Calculated properties

According to r2SCAN+rVV10, C7H5N3O6 (P-1) has an electron density of states mass of 5.7 m_e, an effective density of conduction states at 300 K of 3.4e+20 per cm³, a distance to the next conduction band of 0.05 eV, a hole mass of 8.1 m_e, a hole density of states mass of 10 m_e and an effective density of valence states at 300 K of 8e+20 per cm³. At the r2SCAN level, BaO4Rb2Zn2 (C2/m) shows an electron density of states mass of 0.41 m_e, an effective density of conduction states at 300 K of 6.5e+18 per cm³, a distance to the next conduction band of 2.37 eV, a hole mass of 2.7 m_e, a hole density of states mass of 5.4 m_e and an effective density of valence states at 300 K of 3.2e+20 per cm³. According to r2SCAN, K2Zn(SeO4)2·6H2O (P2_1/c) has an electron density of states mass of 0.60 m_e, an effective density of conduction states at 300 K of 1.2e+19 per cm³, a distance to the next conduction band of 0.62 eV, a hole mass of 9.0 m_e, a hole density of states mass of 6.9 m_e and an effective density of valence states at 300 K of 4.6e+20 per cm³. According to r2SCAN+rVV10, C20H32O6 (C2) has an electron density of states mass of 5.1 m_e, an effective density of conduction states at 300 K of 2.9e+20 per cm³, a distance to the next conduction band of 0.11 eV, a hole mass of 12 m_e, a hole density of states mass of 10 m_e and an effective density of valence states at 300 K of 8.1e+20 per cm³.